ordered RuGe0.5Si0.5 (P21, #4) | r²SCAN | density 9.20 g/cm³ | energy above competing phases 18 meV/atom | cohesive energy 5.73 eV/atom
Y2Si7O2 (R-3m, #166) | r²SCAN | density 3.32 g/cm³ | energy above competing phases 39 meV/atom | cohesive energy 5.49 eV/atom
Hg2PtSnSe4 (I-4, #82) | r2SCAN+rVV10 | density 7.68 g/cm³ | energy above competing phases 294 meV/atom | cohesive energy 2.82 eV/atom | states at Fermi level 0.14 per eV per atom
V6CoSi (Pm-3, #200) | r²SCAN | density 6.49 g/cm³ | energy above competing phases 30 meV/atom | cohesive energy 4.98 eV/atom | states at Fermi level 1.28 per eV per atom
Rb4Pd (P63/m, #176) | r2SCAN+rVV10 | density 2.28 g/cm³ | cohesive energy 1.43 eV/atom | states at Fermi level 0.557 per eV per atom
HfTiGeO6 (P21/c, #14) | r²SCAN | density 7.18 g/cm³ | energy above competing phases 34 meV/atom | cohesive energy 6.51 eV/atom
TlCuO (Cmcm) | r2SCAN+U | density 8.26 g/cm³ | energy above competing phases 64 meV/atom
Ba4PdP2 (I-42d, #122) | r2SCAN+rVV10 | density 5.21 g/cm³ | energy above competing phases 0 meV/atom | cohesive energy 3.98 eV/atom
GeSbSe (P-3m1, #164) | rev-vdW-DF2 | density 5.66 g/cm³ | energy above competing phases 62 meV/atom | states at Fermi level 0.10 per eV per atom
ordered Na0.5Li0.5CuO2 (P2/m, #10) | r2SCAN+U | density 4.44 g/cm³ | energy above competing phases 26 meV/atom
Cu3ScSe3 (R-3, #148) | r2SCAN+rVV10 | density 6.17 g/cm³ | energy above competing phases 23 meV/atom | cohesive energy 4.31 eV/atom [lab value: Cu3ScSe3 (trigonal, P-3): density 6.5 g/cm³ (X-ray)]
Mg3Zn3Mn2Mo7ON14 (P3m1, #156) | r²SCAN | density 7.15 g/cm³ | energy above competing phases 20 meV/atom
Cd3Ni2InO6 (C2/m, #12) | r²SCAN | density 7.81 g/cm³ | energy above competing phases 137 meV/atom | cohesive energy 3.84 eV/atom | states at Fermi level 0.15 per eV per atom
Ba3LaSi4 (Pmm2, #25) | r²SCAN | density 4.58 g/cm³ | energy above competing phases 63 meV/atom | cohesive energy 4.14 eV/atom | states at Fermi level 0.50 per eV per atom
HgNiMn2O6 (C2/m, #12) | r2SCAN+U | density 5.97 g/cm³ | energy above competing phases 24 meV/atom
Ti3Be7Si2 (R3m) | r²SCAN | density 3.38 g/cm³ | cohesive energy 4.51 eV/atom | states at Fermi level 0.191 per eV per atom